α-cristobalite SiO2(101) with 4.9 OCH3 per nm², recoil ejection of H from the surface, kick along the outward normal to the H atom, which has 1 H-C bond to the surface and is outermost, 1.63 nm² cell at 0 K by r2SCAN meta-GGA → length of the H-C bond anchoring it to the surface prior to recoil 1.09 Å, initial Bader charge of the H recoil atom 0.06 e, pre-recoil average Bader net charge of the carbon atoms bonded to it 0.38 e